Computed values

| formula | case | theory | remark | result |
|---|---|---|---|---|
| a-Al2O3 (7.2 OH/nm²) | reaction O-H* + MoO2Cl2 → O-MoO2Cl* + HCl at a full inhibitor layer of iodoethane (bound by EtI + H* → C2H5* + HI; 4.5 per nm²), less one molecule per cell,, surface cell area 1.11 nm², p = 10 Pa | transition-state theory on rev-vdW-DF2//r2SCAN+rVV10 | not checked against measurements; one patch of a glass that a learned potential made; the slab has a lower form; with estimated vibrations | Arrhenius parameter Ea for the rate constant from the adsorbed state at 400 °C 0.62 eV; decadic logarithm of the rate coefficient in s⁻¹ for reaction out of the adsorbed state at 400 °C 8.4; log10 of the reverse rate constant in s⁻¹ at 400 °C 9.8; log10 of the reactive sticking coefficient at 400 °C -3.3 |
| bare TiN(100) | reaction Hf(MeCp)2Me(OMe) → Hf(MeCp)2(OMe)* + Me* (Hf(MeCp)2Me(OMe) = methoxo(methyl)bis(methylcyclopentadienyl)hafnium), 1.16 nm² cell, gas at 10 Pa | transition-state theory on rev-vdW-DF2//r2SCAN+rVV10 | this method missed its lab check on sticking probabilities; a higher saddle may lie on the way; crowded by its periodic images | Arrhenius parameter Ea for the rate constant from the adsorbed state at 250 °C 0.64 eV; decadic logarithm of the rate coefficient in s⁻¹ for reaction out of the adsorbed state at 250 °C 6.3; log10 of the reverse rate constant in s⁻¹ at 250 °C 4.8; log10 of the one-way (forward) rate per site in s⁻¹ at 250 °C, with no reverse reaction -0.8 |
| clean (111) facet of Pt | reaction Ru(tmm)(CO)3 → Ru(tmm)(CO)2* + CO* (Ru(tmm)(CO)3 = tricarbonyl(trimethylenemethane)ruthenium) at a full inhibitor layer of bis(dimethylamino)dimethylsilane (bound by SiMe2(NMe2)2 → SiC6H17N2* + ½ H2; 1.2 per nm²), less one molecule per cell,, surface cell area 1.67 nm², p = 10 Pa | transition-state theory on optB88-vdW//r2SCAN+rVV10 | not checked against measurements; with estimated vibrations | Arrhenius parameter Ea for the rate constant from the adsorbed state at 250 °C 0.35 eV; decadic logarithm of the rate coefficient in s⁻¹ for reaction out of the adsorbed state at 250 °C 9.7; log10 of the reverse rate constant in s⁻¹ at 250 °C 7.4; log10 of the one-way (forward) rate per site in s⁻¹ at 250 °C, with no reverse reaction 4.2 |
| clean (110) facet of W | reaction HfCl4 → HfCl3* + Cl* at a full inhibitor layer of ethanol (bound by EtOH → C2H5O* + ½ H2; 6.7 per nm²), surface cell area 1.48 nm², p = 10 Pa | transition-state theory on optB88-vdW//r2SCAN+rVV10 | not checked against measurements; from a constrained structure, not a true saddle; includes a rearrangement of the surface; the inhibitors move aside, over an unknown barrier; the top may be a constrained point on the way into the layer; with estimated vibrations | Arrhenius parameter Ea for the rate constant from the adsorbed state at 250 °C 1.41 eV; decadic logarithm of the rate coefficient in s⁻¹ for reaction out of the adsorbed state at 250 °C -1.4; log10 of the reactive sticking coefficient at 250 °C -13.7 |
| amorphous Si3N4 film surface with NH2 and NH site densities of 4.3 and 4.3 nm⁻², respectively | reaction C3H7Cl2Si* + H2O → C3H8Cl2OSi + H* at a full inhibitor layer of trichloro(propyl)silane (bound by Si(nPr)Cl3 + H* → SiC3H7Cl2* + HCl; 2.6 per nm²), surface cell area 1.16 nm², p = 10 Pa | transition-state theory on HSE06-D3(BJ)//r2SCAN+rVV10 | r2SCAN+rVV10 missed its lab check on layers' densities and losses; a higher saddle may lie on the way; its edge-sharing tetrahedra may be unusually reactive; one patch of a glass that a learned potential made; the slab has a lower form | Arrhenius parameter Ea for the rate constant from the adsorbed state at 250 °C 1.11 eV; decadic logarithm of the rate coefficient in s⁻¹ for reaction out of the adsorbed state at 250 °C 0.5; log10 of the reverse rate constant in s⁻¹ at 250 °C -1.0; log10 of the reactive sticking coefficient at 250 °C -12.7 |
| methyl-functionalized amorphous SiO2 (model of SiOCH) with 2.8 Si-CH3/nm² and 1.4 OH/nm² | reaction C-H* + RuO4 → C-(RuO4·H)* at a full inhibitor layer of butyltrihydroxysilane (bound by Si(nBu)(OH)3 → SiC4H11O3* + H*; 2.8 per nm²), less one molecule per cell,, surface cell area 1.45 nm², p = 10 Pa | transition-state theory on rev-vdW-DF2//r2SCAN+rVV10 | not checked against measurements; one patch of a glass that a learned potential made; the slab may have a lower form; with estimated vibrations | Arrhenius parameter Ea for the rate constant from the adsorbed state at 250 °C 1.12 eV; decadic logarithm of the rate coefficient in s⁻¹ for reaction out of the adsorbed state at 250 °C -0.2; log10 of the reverse rate constant in s⁻¹ at 250 °C -0.4; log10 of the reactive sticking coefficient at 250 °C -10.8 |
| amorphous TiO2 with 4.1 OH per nm² | reaction O-H* + Ru(tmm)(CO)3 → O-Ru(CO)3(tmm·H)* (Ru(tmm)(CO)3 = tricarbonyl(trimethylenemethane)ruthenium) at a full inhibitor layer of bis(dimethylamino)dimethylsilane (bound by SiMe2(NMe2)2 + H* → SiC4H12N* + C2H7N; 2.0 per nm²), 1.46 nm² cell, gas at 10 Pa | transition-state theory on rev-vdW-DF2//r2SCAN+rVV10 | not checked against measurements; an unconfirmed saddle; one patch of a glass that a learned potential made; with estimated vibrations | Arrhenius parameter Ea for the rate constant from the adsorbed state at 250 °C 1.41 eV; decadic logarithm of the rate coefficient in s⁻¹ for reaction out of the adsorbed state at 250 °C -1.1; log10 of the reverse rate constant in s⁻¹ at 250 °C 3.9; log10 of the one-way (forward) rate per site in s⁻¹ at 250 °C, with no reverse reaction -10.8 |
| clean (0001) facet of Ru | reaction MoCl5 → MoCl4* + Cl* at a full inhibitor layer of 3-hexyne (bound by hexyne → C6H9* + ½ H2; 3.2 per nm²), surface cell area 1.57 nm², p = 10 Pa | transition-state theory on optB88-vdW//r2SCAN+rVV10 | not checked against measurements; an unconfirmed saddle; each molecule is taken to wait as the bound ion; the adsorbed precursor is ionized, so this holds only at about one per cell; with estimated vibrations | Arrhenius parameter Ea for the rate constant from the adsorbed state at 400 °C 0.73 eV; decadic logarithm of the rate coefficient in s⁻¹ for reaction out of the adsorbed state at 400 °C 6.0; log10 of the one-way (forward) rate per site in s⁻¹ at 400 °C, with no reverse reaction 3.5 |
| clean (110) facet of Mo | reaction Mo(CO)6 → Mo(CO)6* (between the inhibitors) at a full inhibitor layer of butylamine (bound by BuNH2 → C4H10N* + ½ H2; 5.9 per nm²), less one molecule per cell,, surface cell area 1.54 nm², p = 10 Pa | transition-state theory on rev-vdW-DF2//r2SCAN+rVV10 | not checked against measurements; from a constrained structure, not a true saddle; its electronic state is in doubt; the top may be a constrained point on the way into the layer; with estimated vibrations | Arrhenius parameter Ea for the rate constant from the adsorbed state at 250 °C 1.69 eV; decadic logarithm of the rate coefficient in s⁻¹ for reaction out of the adsorbed state at 250 °C -6.9 |
| a-HfO2 (6.7 OH/nm²) | reaction C4H9S* + H2 → BuSH + H* at a full inhibitor layer of butanethiol (bound by BuSH + OH* → C4H9S* + H2O; 3.3 per nm²), surface cell area 1.19 nm², p = 10 Pa | transition-state theory on rev-vdW-DF2//r2SCAN+rVV10 | r2SCAN+rVV10 missed its lab check on layers' densities and losses; one patch of a glass that a learned potential made | Arrhenius parameter Ea for the rate constant from the adsorbed state at 250 °C 1.81 eV; decadic logarithm of the rate coefficient in s⁻¹ for reaction out of the adsorbed state at 250 °C -6.9; log10 of the reverse rate constant in s⁻¹ at 250 °C 11.9; log10 of the reactive sticking coefficient at 250 °C -20.2 |
| a-Ta2O5 (4.7 OH/nm²) | reaction O-[C3H9Si]* + Hf(NMe2)4 → O-Hf(NMe2)3* + [C3H9Si]NMe2 (Hf(NMe2)4 = tetrakis(dimethylamido)hafnium) at a full inhibitor layer of (dimethylamino)trimethylsilane (bound by SiMe3(NMe2) + H* → SiC3H9* + C2H7N; 3.9 per nm²), surface cell area 1.27 nm², p = 10 Pa | transition-state theory on HSE06-D3(BJ)//r2SCAN+rVV10 | not checked against measurements; from a constrained structure, not a true saddle; one patch of a glass that a learned potential made; the slab has a lower form; with estimated vibrations | Arrhenius parameter Ea for the rate constant from the adsorbed state at 250 °C 3.51 eV; decadic logarithm of the rate coefficient in s⁻¹ for reaction out of the adsorbed state at 250 °C -25.4; log10 of the reactive sticking coefficient at 250 °C -38.2 |
| bare C54-TiSi2(001) | reaction [C2H6N]* + HfCl4 → Cl* + [C2H6N]HfCl3 at a full inhibitor layer of (dimethylamino)trimethylsilane (bound by SiMe3(NMe2) → SiC3H9* + C2H6N*; 1.3 per nm²), 1.57 nm² cell, gas at 10 Pa | transition-state theory on optB88-vdW//r2SCAN+rVV10 | not checked against measurements; from a constrained structure, not a true saddle; the slab has a lower form; the top may be a constrained point on the way into the layer; with estimated vibrations | Arrhenius parameter Ea for the rate constant from the adsorbed state at 250 °C 0.07 eV; decadic logarithm of the rate coefficient in s⁻¹ for reaction out of the adsorbed state at 250 °C 12.8; log10 of the reactive sticking coefficient at 250 °C -0.1 |
| hydroxylated m-ZrO2(-111) with 4.5 bridging OH/nm² | reaction O-H* + MoCl5 → O-MoCl4* + HCl at a full inhibitor layer of (dimethylamino)trimethylsilane (bound by SiMe3(NMe2) + H* → SiC3H9* + C2H7N; 3.0 per nm²), less one molecule per cell,, surface cell area 1.33 nm², p = 10 Pa | transition-state theory on r2SCAN+rVV10 | not checked against measurements; from a constrained structure, not a true saddle; with estimated vibrations | Arrhenius parameter Ea for the rate constant from the adsorbed state at 400 °C 0.44 eV; log10 of the attempt frequency for reaction from the adsorbed state in s⁻¹ at 400 °C 13.6; decadic logarithm of the rate coefficient in s⁻¹ for reaction out of the adsorbed state at 400 °C 10.3; log10 of the reverse rate constant in s⁻¹ at 400 °C 9.9; log10 of the reactive sticking coefficient at 400 °C 0.0 |
| AlN(0001) with 3/4 ML NH2 and 1/4 ML NH3 on the top-layer Al atoms | reaction Mo(MeCp)(CO)2(NO) → Mo(MeCp)(CO)(NO)* + CO (Mo(MeCp)(CO)2(NO) = dicarbonyl(methylcyclopentadienyl)(nitrosyl)molybdenum), surface cell area 1.00 nm², p = 10 Pa | transition-state theory on r2SCAN+rVV10 | this method missed its lab check on sticking probabilities; the polar slab has an unscreened field | Arrhenius parameter Ea for the rate constant from the adsorbed state at 250 °C 1.69 eV; log10 of the attempt frequency for reaction from the adsorbed state in s⁻¹ at 250 °C 12.8; decadic logarithm of the rate coefficient in s⁻¹ for reaction out of the adsorbed state at 250 °C -3.5; log10 of the reverse rate constant in s⁻¹ at 250 °C 6.4; log10 of the reactive sticking coefficient at 250 °C -15.5 |
| clean (111) facet of Cu | reaction [CH3S]* + Hf(NMe2)4 → NMe2* + [CH3S]Hf(NMe2)3 (Hf(NMe2)4 = tetrakis(dimethylamido)hafnium) at a full inhibitor layer of methanethiol (bound by MeSH → CH3S* + ½ H2; 6.1 per nm²), less one molecule per cell,, surface cell area 1.48 nm², p = 10 Pa | transition-state theory on optB88-vdW//r2SCAN+rVV10 | not checked against measurements; with estimated vibrations | Arrhenius parameter Ea for the rate constant from the adsorbed state at 250 °C 0.66 eV; decadic logarithm of the rate coefficient in s⁻¹ for reaction out of the adsorbed state at 250 °C 6.7; log10 of the reverse rate constant in s⁻¹ at 250 °C 9.9; Arrhenius desorption energy E_des of the gaseous product, T = 250 °C 1.19 eV; log10 of the desorption rate constant of the gaseous product in s⁻¹ at 250 °C 9.5; log10 of the reactive sticking coefficient at 250 °C -11.1 |
| clean (0001) facet of Co | reaction Ru(EtCp)2 → C14H17Ru* + H* (by C-H scission; Ru(EtCp)2 = bis(ethylcyclopentadienyl)ruthenium) at a full inhibitor layer of butanethiol (bound by BuSH → C4H9S* + ½ H2; 6.1 per nm²), less one molecule per cell,, surface cell area 1.47 nm², p = 10 Pa | transition-state theory on r2SCAN+rVV10 | not checked against measurements; an unconfirmed saddle; with estimated vibrations | Arrhenius parameter Ea for the rate constant from the adsorbed state at 250 °C 1.51 eV; log10 of the attempt frequency for reaction from the adsorbed state in s⁻¹ at 250 °C 13.1; decadic logarithm of the rate coefficient in s⁻¹ for reaction out of the adsorbed state at 250 °C -1.5; log10 of the reverse rate constant in s⁻¹ at 250 °C 9.6; log10 of the reactive sticking coefficient at 250 °C -15.2 |
| OH-terminated disordered RuO2 layer on Ru(0001) at 3.8 OH/nm², modelling native ruthenium oxide | reaction O-[C4H12NSi]* + MoCl5 → O-MoCl4* + [C4H12NSi]Cl* at a full inhibitor layer of bis(dimethylamino)dimethylsilane (bound by SiMe2(NMe2)2 + H* → SiC4H12N* + C2H7N; 1.9 per nm²), less one molecule per cell,, surface cell area 1.57 nm², p = 10 Pa | transition-state theory on rev-vdW-DF2//r2SCAN+rVV10 | not checked against measurements; a lower path may exist; from a constrained structure, not a true saddle; its electronic state is in doubt; one patch of a glass that a learned potential made; with estimated vibrations | Arrhenius parameter Ea for the rate constant from the adsorbed state at 400 °C 5.12 eV; decadic logarithm of the rate coefficient in s⁻¹ for reaction out of the adsorbed state at 400 °C -25.1; log10 of the reactive sticking coefficient at 400 °C -24.3 |